DFT results

r²SCAN gives tetragonal Ca<sub>3</sub>ZnO<sub>4</sub> (111) (P4/mmm) (CaO-terminated, with ZnO beneath, from the bulk band edges) an electron affinity of 1.2 eV. r²SCAN predicts that tetragonal Fe<sub>2</sub>As (001) (P4/nmm) (FeAs-terminated, with 2 Fe beneath) has an outer atoms move out from slab middle (As) of 0.12 Å and an outer atoms move out from slab middle (Fe) of -0.07 Å. r²SCAN predicts that a self-trapped hole in tetragonal CuBS<sub>2</sub> (I-42d) (remark: no self-trapped carrier was found) has a trapping energy of 0.00 eV. HSE06 gives Cd on the Cu site in cuprite (Cu<sub>2</sub>O) a zero phonon line (hole capture at charge 0) of 1.27 eV, a relaxation energy (hole capture at charge 0) of 0.29 eV, a mean phonon energy (hole capture at charge 0) of 38 meV, a classical barrier to nonradiative capture (hole capture at charge 0) of 0.84 eV, an emission peak if radiative (hole capture at charge 0) of 0.98 eV and an emission width at 300 K (hole capture at charge 0) of 0.31 eV.